| Formula | Symmetry | System | Method | Remark | Result |
|---|---|---|---|---|---|
| LuAu2 | P6/mmm | +3.6% uniaxial strain along [0001], other dimensions held | DFT (r2SCAN) | without LO-TO splitting | highest optical phonon frequency at Γ 152 cm^-1 |
| CrNi2S4 | #2 | - | hybrid DFT (HSE06) | not the ground state | calculated E_gap 0.00 eV |